Simulation summary

Formula	System	Functional	Remark	Infrared intensity (per cell, field normal to the surface) [km/mol]
Q³ α-cristobalite SiO2(101) surface (4.9 SiOH nm⁻²)	band of the bend of OH bonded to Si (mixed with the Si-O stretch of OH bonded to Si; motion of the slab's own bonds; the lower in wavenumber of 2 such; 2 modes per cell) at the reacting site before the step O-HfCl3* + Me2NNH2 → O-HfCl2(NHNMe2)* + HCl (earlier: HfCl4 binds at O-H and loses Cl as HCl), cell area 1.6 nm²	PBEsol	not checked against measurements; less sure, as it couples to atoms that were held	53